First-principles data

## tetragonal BaS3(101) covered by hexagonal Sc5Si3(0001)
r2SCAN+rVV10 results
remark: this method failed a lab check: work of separation
interfacial work of separation: 3.66 J/m²

## P63/mmc Co(10-11) on Im-3m Ta(100)
r2SCAN+rVV10 results
interfacial work of separation: 4.32 J/m²
smallest cross-interface atomic separation: 2.40 Å
ΔΦ (Co relative to Ta): 1.07 eV

## P63/mmc SrAgP(0001) on P-3m1 SnS2(0001)
r2SCAN+rVV10 results
interfacial work of separation: 1.08 J/m²
smallest cross-interface atomic separation: 2.85 Å
interface dipole: -3.04 eV

## stannite Ag2ZnSnS4(001) covered by hexagonal Ta4AlC3(0001)
r2SCAN+rVV10 results
remark: this method failed a lab check: work of separation
interfacial work of separation: 3.33 J/m²

## monoclinic Y2S3(10-1) covered by cubic Rb2O(111)
r2SCAN+rVV10 results
interfacial work of separation: 1.03 J/m²
smallest cross-interface atomic separation: 2.00 Å
interface dipole: -2.08 eV

## Ir(001) on ZnO(10−10) (wurtzite structure)
r2SCAN+rVV10 results
remark: this method failed a lab check: a work of adhesion's change between two substrates
interfacial work of separation: 2.28 J/m²
work of adhesion (limited to the metal's work of cohesion): 2.28 J/m²
equilibrium contact angle: 111 °

## Fm-3m SrTe(100) on C2/c Y2GeO5(10-1)
r2SCAN+rVV10 results
interfacial work of separation: 1.09 J/m²
smallest cross-interface atomic separation: 2.42 Å
interface dipole: -0.34 eV

## tetragonal PrOBr(001) covered by tetragonal GeO2(100)
r2SCAN+rVV10 results
interfacial work of separation: 0.21 J/m²
smallest cross-interface atomic separation: 3.16 Å
interface dipole: 0.16 eV